Computed values

GGA-PBEsol gives the band of the O-H stretch of weakly hydrogen-bonded OH bonded to Si and Zn (one mode per cell) at the reacting site before the step Zn-O-H* + Hf(NMe2)4 → Zn-O-Hf(NMe2)3* + HNMe2 (earlier: ZnMe2 binds at O-H and loses Me as CH4, then H2O replaces the grafted group's Me with OH, releasing CH4) on (101)-oriented alpha-cristobalite SiO2 with 4.9 Q3 Si-OH surface sites per nm² (cell area 1.6 nm²) (remark: not checked against measurements; rough, from few k-points) an integrated IR absorption intensity per cell, summed over both in-plane polarisations of 600 km/mol. r2SCAN+rVV10 predicts that the band of the Ge-H stretch of GeH bonded to Ge and two Si (one mode per cell) at the reacting site after the step O-H* + Hf(NMe2)4 → O-Hf(NMe2)3* + HNMe2 on Si0.5Ge0.5(100), with OH on each dimer's Si and H on its Ge, on alternate sides of the row (1.2 nm² cell) (remark: not checked against measurements; one random arrangement of the alloy; the product may have lower forms) has an infrared intensity I⊥ (per cell, field perpendicular to the surface plane) of 33 km/mol. rev-vdW-DF2 gives the band of the bend of OH bonded to two Zn (the lower in wavenumber of 2 such; one mode per cell) at the reacting site after the step O-H* + Si(OEt)4 → O-Si(OEt)3* + EtOH on amorphous InGaZnO4 with a surface OH density of 6.9 nm⁻² (cell area 1.2 nm²) (remark: not checked against measurements; one small patch, and a learned potential made the glass; the product may have lower forms) an infrared intensity I⊥ (per cell, field perpendicular to the surface plane) of 2.4 km/mol. GGA-PBEsol gives the band of the rock of CH3 bonded to Si (the higher in wavenumber of 2 such; 2 modes per cell) at the reacting site after the step N-H* + SiMe2(NMe2)2 → N-SiMe2(NMe2)* + HNMe2 on β-phase Si3N4 (0001) surface with areal densities of 6.0 NH2/nm² and 6.0 NH/nm² (cell area 1.5 nm²) (remark: not checked against measurements; the product may have lower forms; rough, from few k-points) an integrated IR absorption intensity per cell, summed over both in-plane polarisations of 280 km/mol. r2SCAN+rVV10 predicts that the band of the W-Cl stretch of Cl bonded to W (one mode per cell) at the reacting site after the step WCl5 → WCl4* + Cl* on bare Rh(111) (1.0 nm² cell) (remark: not checked against measurements; the product may have lower forms) has an infrared intensity I⊥ (per cell, field perpendicular to the surface plane) of 18 km/mol. r2SCAN+rVV10 predicts that the band of the symmetric stretch of H bonded to Hf and Si (mixed with the antisymmetric stretch of H bonded to Hf and Si; 2 modes per cell) at the reacting site after the step O-H* + SiH3(NSi2H6) → O-SiH3* + disilazane on hydroxylated (-111) surface of monoclinic HfO2 with 2.3 terminal OH/nm² and 2.3 bridging OH/nm² (cell area 1.3 nm²) (remark: not checked against measurements; the product may have lower forms) has an infrared intensity I⊥ (per cell, field perpendicular to the surface plane) of 100 km/mol. GGA-PBEsol predicts that the band of the antisymmetric deformation of GeH3 bonded to Si (mixed with the antisymmetric deformation of GeH3 bonded to Ge; 2 modes per cell) at the reacting site after the step Ge2H6(g) → GeH3* + GeH3* (at the two atoms of one dimer (bare Si and bare Ge)) on otherwise hydrogen-saturated 2×1 silicon (001) surface (cell area 2.4 nm²) (remark: not checked against measurements; the product may have lower forms; rough, from few k-points) has an integrated IR absorption intensity per cell, summed over both in-plane polarisations of 49 km/mol.